DFT results

Crystal  Space group  System  Theory  Result
orthorhombic In3Ga2PAs4  Imm2  +4.5% [001]/[010] shear strain  PET-MAD-S 1.6+D3(BJ) (machine-learned potential)  total energy per atom referenced to zero strain 6.590 meV/atom; shear stress τ 1.895 GPa
rhombohedral ordered Mg0.75Zn0.25O  R-3m  -  r2SCAN  calculated electronic band gap 4.07 eV
AlB3N3As  Imm2  -  rev-vdW-DF2  formation enthalpy -0.70 eV/atom
Ta3NbCN3  Cm  at 12 GPa  SCAN  density of states within about 0.2 eV of the Fermi energy 0.276 states/eV per atom